HSE06 gives In on P's site in zinc-blende InP (space group F-43m) (charge -1, spin 1/2, about Cs symmetry, nucleus: In with 3 P at 2.58 Å and 1 In at 2.63 Å, 2.63 Å from the atom with the most spin) (remark: the isotropic part lacks core polarization) an isotropic part of the ¹¹⁵In hyperfine interaction of -123 MHz and a ¹¹⁵In dipolar hyperfine coupling T (A∥ = A$_{iso}$ + 2T) of -1.14 MHz.
DD-PBE0 on HSE06 geometries gives a molybdenum dopant on an indium site in bixbyite indium oxide (space group Ia$\bar{3}$) (charge +1, spin 1, on the In site with 6 O at a mean 2.19 Å, about C2 symmetry, nucleus: In with 6 O at 2.11 to 2.24 Å, 3.85 Å from the atom with the most spin, mean of 2 alike) (remark: rough, as it's sensitive to the k-mesh; the isotropic part lacks core polarization) an isotropic part of the ¹¹⁵In hyperfine interaction of 10.6 MHz and a ¹¹⁵In dipolar hyperfine coupling T (A∥ = A$_{iso}$ + 2T) of 0.39 MHz.